Simulation summary

Calculations on the vacancy–iron complex (V_N–Fe_Ga) in gallium(III) nitride (charge +1, spin 5/2, about Cs symmetry, nucleus: Ga with 4 N at 1.94 to 1.95 Å, 3.2 Å from the atom with the most spin) with HSE yield a quadrupole coupling eQVzz/h of ⁶⁹Ga of 3.86 MHz, a field-gradient asymmetry η of 0.81, a net spin on the atom (in its Voronoi cell) of 0.013 electrons, a net s spin on the atom (in its PAW sphere) of 0.003 electrons, a net p spin on the atom (in its PAW sphere) of 0.007 electrons and a net d spin on the atom (in its PAW sphere) of 0.004 electrons.